Simulation summary

1. monoclinic Mg₂Zn₄S₅N [Cm, no. 8], near configuration: r²SCAN lattice parameter along the a axis 10.51 Å, b 7.559 Å, unit-cell edge length c 11.39 Å, d_min(N–N) 3.451 Å
2. Au8Ag3Ga2 [Cmmm]: GGA-PBEsol Debye temperature Θ_D from the average sound velocity 165.6 K
3. rhombohedral AsP₃ [R3, no. 146], Sb_As, 1 out of 18: GGA-PBEsol computed maximum bandgap in the neighbourhood of the Fermi energy 0.532 eV, computed highest occupied to lowest unoccupied eigenvalue gap 0.532 eV
4. tetragonal BaTiPt [P4/nmm, no. 129]: r²SCAN density of states within about 0.2 eV of the Fermi energy 1.209 states/eV per atom
5. orthorhombic AgC₄N₃ (silver tricyanomethanide) [Ima2, no. 46], Pt_Ag, 1 out of 6: rev-vdW-DF2 (remark: doubtful: it includes the strain energy of another functional's geometry) substitutional energy 1.25 eV
6. YNiB4 [I4/mmm]: GGA-PBEsol density of states within about 0.4 eV of the Fermi energy 0.257 states/eV per atom
7. monoclinic Mo₃WS₄Se₄ [Pm, no. 6]: B3PW91 onset of the high-absorption region (α ≥ 10/μm) 2.649 eV, R(589 nm) 33.38 %, real part of the complex refractive index at 589 nm 3.737, k at 589 nm 0.000, real part of the complex refractive index at 193 nm 2.572, k at 193 nm 2.563
8. trigonal PtCu₂Zn₃ [P-3m1, no. 164]: r²SCAN lattice parameter along the a axis 4.218 Å, unit-cell edge length c 10.28 Å
9. Ge5Si [P-62m], (10-10) surface, 11.9 Å film, hydrogen-capped: SCAN computed bandgap 1.02 eV
10. monoclinic Ni₂Al₉ [P2₁/c, no. 14]: rev-vdW-DF2 density of states within about 0.4 eV of the Fermi energy 0.331 states/eV per atom
11. monoclinic NbW₄S₈Se₂ [Cm, no. 8], atomically thin sheet, 2-layer-thick film: r2SCAN+rVV10 vacuum work function 5.80 eV
12. orthorhombic LaYbO₃ (lanthanum ytterbium oxide) [Pnma, no. 62], neutral Liᵢ, 40 atoms/cell: TM density of states within about 0.4 eV of the Fermi energy 0.455 states/eV per atom
13. tetragonal TiPt₉Pd₂ [P4/mmm, no. 123], Ag_Pd, 1 out of 4: r2SCAN+rVV10 substitutional energy 0.16 eV
14. monoclinic Ca₃Y₃AsP₂S₃ [Cm, no. 8]: GGA-PBEsol ΔH_f -1.85 eV per atom
15. GaAlS2Se [Cm], neutral Ga-on-Al antisite, 30-atom cell: r²SCAN mean outward relaxation of the nearest neighbours around the defect 0.024 Å, largest atomic shift in the host crystal 0.036 Å
16. rhombohedral Au₆Zn₈Ga [R-3, no. 148]: PET-OMAD-S (machine-learned potential) (remark: without LO-TO splitting) highest phonon wavenumber at q = 0 (without LO–TO splitting) 204 cm^-1
17. Fe5Sn [P-3m1]: PET-OMat-S (machine-learned potential) mean atomic volume 13.0 A^3/atom
18. tetragonal Co₄PdAl₅ (1 0 1) surface [P4/mmm, no. 123], 8.3 Å thick layer: GGA-PBEsol magnetization M 0.20 Bohr magnetons per atom
19. monoclinic Ta₃Mo (1 0 0) surface [C2/m, no. 12], 9.2 Å thick layer: N12 density of states within about 0.2 eV of the Fermi energy 0.965 states/eV per atom
20. orthorhombic Ca₂Zn₇In [C222, no. 21]: GGA-PBEsol density of states within about 0.4 eV of the Fermi energy 0.435 states/eV per atom
21. orthorhombic Ti₂VO₆ (1 0 0) surface [Pnnm, no. 58], 9.3 Å thick layer: HSE slab thickness d between the centres of the outermost atoms 9.018 Å
22. ilmenite cadmium metastannate [R-3, no. 148], Ir_Cd, 1 out of 8: PET-OMat-S+D3(BJ) (machine-learned potential) substitutional energy 3.51 eV
23. orthorhombic BaAsF (0 0 1) surface [Cmcm, no. 63], 4.3 Å thick layer: DFT-LDA (remark: doubtful: it includes the strain energy of another functional's geometry) surface energy 0.62 J/m2
24. Ti2Nb3N5 [C2/m], (001) surface, 4.8 Å film: r2SCAN+D3(BJ)-ATM vacuum work function 3.43 eV